First-principles data

formula  space group  theory  density of states within about 0.2 eV of the Fermi energy [states/eV per atom]  average Fermi velocity [10⁵ m/s]
CaCu2Al  R-3m  HSE06  0.352  8.863